First-principles data

Mg$_{2}$Hg$_{2}$Se$_{3}$S [Pm, #6]
functional: MN15-L
conduction-band effective mass: 0.16 mₑ

Li$_{2}$PbSe$_{3}$ [Imm2, #44]
functional: HSE06 hybrid DFT
E$_{form}$: -0.78 eV atom⁻¹